DFT-HSE06 gives LaCoIrGe2 (I-4m2) an average volume per atom of 18 Å^3/atom.
DFT-PBEsol predicts that SnSr$_4$As (Cmcm) has a polycrystalline shear modulus in the Voigt-Reuss-Hill approximation of 19.42 GPa, an E$_{Hill}$ of 47.90 GPa, a Poisson's ratio (Voigt–Reuss–Hill average) of 0.233, a polycrystalline longitudinal elastic wave velocity v$_l$ of 3.574 km/s, a transverse sound velocity v$_t$ of the polycrystalline aggregate of 2.108 km/s and an elastic-constant Debye temperature T$_D$ of 213.7 K.
PET-OMat-S (machine-learned potential) predicts that Pb$_5$C$_4$Ge (I$\bar{4}$m2) ((001) plane strained biaxially by -0.5%) has an average volume per atom of 22 Å^3/atom.
DFT (LDA) gives FeRh3Al2 (P4/mmm) (-1.5% uniaxial strain along [100]) a mean density of states in a window of roughly ±0.2 eV centred on E$_F$ of 0.528 states/eV per atom, a spin polarization near the Fermi level of -62.66 % and a maximum spin magnetic moment on a single atom of 3.014 μB.